Computed values

Within r2SCAN+rVV10, Rb₂BaSnTe₄ [I4̄2m] is found to have a DOS effective mass md* of the conduction band of 0.41 m_0, a 300 K effective density of conduction-band states NC of 6.5e+18 cm^-3, an energy difference between the first and second conduction bands of 1.54 eV, an effective mass of holes of 1.3 m_0, an effective hole mass for density of states calculations of 1.6 m_0 and a NV (300 K) of 4.9e+19 cm^-3. B2 YbZn was studied in r2SCAN, where its bare intraband plasma frequency ħω_p equals 4.43 eV, its lowest plasmon excitation energy equals 11.71 eV, its localized surface plasmon resonance quality factor −ε1/ε2 at 633 nm equals 0.70, its solar-weighted absorptance of an optically thick sample equals 35 %, its fraction of daylight transmitted by a 10-nm-thick film equals 40 % and its average interband contribution to Im(ε) in the 800–2500 nm range equals 43. Within r2SCAN+rVV10, C₇H₈CuIN₂O [P1̄] is found to have a bulk/shear modulus ratio of 2.17, a longitudinal speed of sound of 2.86 km/s, a shear-wave speed cs of 1.53 km/s, a Debye velocity of 1.71 km/s, a Debye temperature TD of 231 K and a κ_min of 0.68 W/(m K). Within r2SCAN, Mo₂CoB₂ [Immm] is found to have a bulk modulus B of 327 GPa. Within HSE06, SrB2S4 [P21/c] is found to have a calculated direct band gap of 3.82 eV and a calculated band gap with SOC of 3.82 eV. NiPtGe₂ [Pmc2₁] was studied in r2SCAN, where its interband part of Im ε(ω) at a photon energy of 3 eV equals 16 and its interband part of Im ε(ω) at a photon energy of 5 eV equals 11. BaCo₄As₁₂ [Im3̄] was studied in r2SCAN, where its modulus of rigidity equals 80.7 GPa, its E-modulus equals 195 GPa, its Poisson's coefficient ν equals 0.21, its volumetric mass density equals 7.19 g/cm³, its K equals 111 GPa and its Ranganathan–Ostoja-Starzewski anisotropy index equals 0.11. CoPd₆Au [P4/mmm] was studied in r2SCAN with spin–orbit coupling, where its orbital moment of Co for c-axis magnetisation equals 0.093 μ_B and its mL(Co) with spins along the a direction equals 0.083 μ_B.